First-principles data

Compound & Symmetry & Method & Calculated band gap E$_{g}$ [eV] & measured \\
\hline
cubic CsTlCl3 & Fm-3m & PBEsol+D3 & 0.4 & CsTlCl3 (double perovskite): band gap 2.5 eV (indirect) \\